Zr2VN3 [Immm, #71] by HSE06 => formation energy per atom -1.7 eV per atom